{"compound": "PdTe2", "space_group": "P-3m1, trigonal", "method": "r2SCAN+rVV10", "E_exf per unit area [meV/Å^2]": 39.0}
{"compound": "AgBrH3N", "space_group": "P21/m, monoclinic", "method": "r2SCAN+rVV10", "E_exf per unit area [meV/Å^2]": 19.9, "IP of the freestanding monolayer [eV]": 5.01, "total magnetic moment per area of an isolated single layer [μB per nm²]": 0, "theoretical minimum vertical gap of the isolated monolayer minus its band gap [eV]": 0.07, "theoretical band gap shift of the free-standing single layer relative to the bulk [eV]": 0.30}
{"compound": "Mo2Se6W", "space_group": "P-62m, hexagonal", "method": "r2SCAN+D4", "E_exf per unit area [meV/Å^2]": 19.7}
{"compound": "CdH3I2N", "space_group": "R3m, rhombohedral", "method": "optB86b-vdW", "E_exf per unit area [meV/Å^2]": 38.2}
{"compound": "GeHfPo2Te2", "space_group": "Cm, monoclinic", "method": "vdW-DF-cx", "E_exf per unit area [meV/Å^2]": 26.9}
{"compound": "Br2Co2Mn3S4", "space_group": "P-4m2, tetragonal", "method": "r2SCAN+rVV10", "E_exf per unit area [meV/Å^2]": 14.8}
{"compound": "Ca2SCl2", "space_group": "P-3m1", "method": "r2SCAN+rVV10", "E_exf per unit area [meV/Å^2]": 11.5, "IP of the freestanding monolayer [eV]": 7.39, "total magnetic moment per area of an isolated single layer [μB per nm²]": 0, "theoretical minimum vertical gap of the isolated monolayer minus its band gap [eV]": 0.52, "theoretical band gap shift of the free-standing single layer relative to the bulk [eV]": 0.11}
{"compound": "YOCl", "space_group": "Pmmn", "method": "optB86b-vdW", "E_exf per unit area [meV/Å^2]": 14.8}
{"compound": "GeS2", "space_group": "P42/nmc, tetragonal", "method": "r2SCAN+D4", "E_exf per unit area [meV/Å^2]": 15.7, "IP of the freestanding monolayer [eV]": 5.92, "total magnetic moment per area of an isolated single layer [μB per nm²]": 0, "theoretical minimum vertical gap of the isolated monolayer minus its band gap [eV]": 0.21, "theoretical band gap shift of the free-standing single layer relative to the bulk [eV]": 0.37}
{"compound": "CrI6V2", "space_group": "C2/m, monoclinic", "method": "r2SCAN+U+rVV10", "E_exf per unit area [meV/Å^2]": 12.9}
{"compound": "P2S6Sn2", "space_group": "P-1, triclinic", "method": "r2SCAN+rVV10", "E_exf per unit area [meV/Å^2]": 15.3}
{"compound": "Se4Ta2Tl", "space_group": "P3m1, trigonal", "method": "vdW-DF-cx", "E_exf per unit area [meV/Å^2]": 28.0, "IP of the freestanding monolayer [eV]": 5.42, "total magnetic moment per area of an isolated single layer [μB per nm²]": 0, "theoretical band gap shift of the free-standing single layer relative to the bulk [eV]": 0.00, "vacuum potential step across an isolated monolayer [eV]": 0.01}
{"compound": "Ta9B3As5Te2", "space_group": "P3m1", "method": "r2SCAN+rVV10", "E_exf per unit area [meV/Å^2]": 26.6}
{"compound": "AsP2SbSe6", "space_group": "Cm, monoclinic", "method": "vdW-DF-cx", "E_exf per unit area [meV/Å^2]": 28.8}
{"compound": "HgCdOCl2", "space_group": "P3m1", "method": "rev-vdW-DF2", "E_exf per unit area [meV/Å^2]": 12.8, "EA of the isolated monolayer [eV]": 5.77}
{"compound": "ILaO", "space_group": "P4/nmm, tetragonal", "method": "r2SCAN+D4", "E_exf per unit area [meV/Å^2]": 12.1, "IP of the freestanding monolayer [eV]": 6.89, "total magnetic moment per area of an isolated single layer [μB per nm²]": 0, "theoretical minimum vertical gap of the isolated monolayer minus its band gap [eV]": 0.00, "theoretical band gap shift of the free-standing single layer relative to the bulk [eV]": 0.15}